First-principles data

Calculations on Co on Hf's site in monoclinic HfO2 (P21/c) (charge -1, spin 2, about C1 symmetry, nucleus: Co with 5 O at 1.92 to 2.26 Å, part of the defect and with the most spin) with r2SCAN on HSE06 geometries (remark: transition-metal guests' couplings missed their lab check; the orbital term is left out, and may be large; in a test radical the isotropic part was over 25% off the all-electron value) yield an isotropic ⁵⁹Co hyperfine coupling a of -141 MHz and an axial ⁵⁹Co hyperfine coupling b (A∥ = a + 2b) of 36.9 MHz.